zinc-blende GaP in F-43m, cubic, Mn interstitial migration, path: the lowest for long-range travel, charge +2 / DFT-PBEsol (remark: not checked against measurements) / migration barrier: 0.92 eV / ΔV_m (> 0 if the migration barrier rises under compression): 4.3 Å³ / strain derivative of the migration barrier for biaxial strain in the (001) plane (tensile positive): -25 meV/% / smallest signed change in migration barrier per unit tensile strain over all orientations, uniaxial stress along [110]: -19 meV/% / highest change in migration barrier per unit tensile strain over all orientations, uniaxial stress along [110]: -6 meV/%
IrSi in Pnma, orthorhombic, Al interstitial migration, lattice parameters b < a < c / optB86b-vdW on r2SCAN geometries (remark: not checked against measurements) / migration energy along [010]: 0.54 eV / migration barrier within the (100) plane: 0.79 eV / activation energy for migration in three dimensions: 1.45 eV / solution energy at the highest saddle point, relative to bulk Al: 1.70 eV
Zr in P63/mmc, hexagonal, vacancy-mediated migration of Ca, replacing zirconium, with a zirconium-site vacancy as its partner / PBEsol on r2SCAN geometries (remark: not checked against measurements) / activation energy for migration in three dimensions: 0.70 eV / highest saddle-point energy for solute jumps, relative to the most stable solute–vacancy pair: 0.18 eV / E_b(solute–vacancy), with E_b > 0 for attraction: 0.26 eV
diffusion of the interstitial H along the (114)[1-10] symmetric tilt grain boundary in C11b MoSi2 / DFT-r2SCAN (remark: not checked against measurements) / migration barrier along [1-10]: 0.75 eV / migration barrier along [22-1]: 1.21 eV / minimum migration barrier over directions, relative to the bulk value: 0.39 eV / migration barrier in the easiest direction minus the bulk's, plus the segregation energy: -0.44 eV
MoC in P-6m2, hexagonal, vacancy-mediated migration of Ga, replacing carbon, with a carbon-site vacancy as its partner / optB86b-vdW on r2SCAN geometries (remark: not checked against measurements; activation energies built on it missed their lab check) / migration barrier within the (001) plane: 2.25 eV / upper bound on the barrier to 3D long-range migration, E_m: 5.00 eV / highest saddle-point energy for solute jumps, relative to the most stable solute–vacancy pair: 1.64 eV
Ni2Si in Pnma, orthorhombic, vacancy-mediated migration of In, replacing nickel, paired with a nickel vacancy, b the shortest and c the longest axis / optB86b-vdW on r2SCAN geometries (remark: not checked against measurements; activation energies built on it missed their lab check) / migration energy along [100]: 1.38 eV / upper limit of the migration energy within the (001) plane: 1.39 eV / upper bound on the barrier to 3D long-range migration, E_m: 1.62 eV / highest saddle-point energy for solute jumps, relative to the most stable solute–vacancy pair: 1.03 eV
Al2Pt in Fm-3m, cubic, vacancy-mediated migration of Ir, replacing aluminum, with an aluminum-site vacancy as its partner / RPBE on r2SCAN geometries (remark: not checked against measurements; activation energies built on it missed their lab check) / activation energy for migration in three dimensions: 2.12 eV / highest saddle-point energy for solute jumps, relative to the most stable solute–vacancy pair: 2.12 eV
zinc-blende AlAs in F-43m, cubic, diffusion of the Zn_Al-Vac_Al complex, path: the lowest for long-range travel, charge -4 / DFT-r2SCAN (remark: the pair may not be bound; not checked against measurements) / migration barrier: 1.76 eV
diffusion of the Cu self-interstitial in bulk θ-CuAl2 / RPBE (remark: the same calculation in r2SCAN missed its lab check) / migration energy: 0.60 eV
Nb in Im-3m, cubic, vacancy-mediated migration of La, replacing niobium, with a niobium-site vacancy as its partner / RPBE on r2SCAN geometries (remark: not checked against measurements) / activation energy for migration in three dimensions: 1.38 eV / highest saddle-point energy for solute jumps, relative to the most stable solute–vacancy pair: 1.38 eV / E_b(solute–vacancy), with E_b > 0 for attraction: 1.28 eV